{"formula": "BiTeF", "sg": "P3m1", "xc": "r²SCAN with spin-orbit coupling", "overall weight of one spin axis in the CB-edge spin texture with the r2SCAN meta-GGA [%]": 50, "valley splitting at the valence band maximum (r2SCAN) [meV]": 0.000}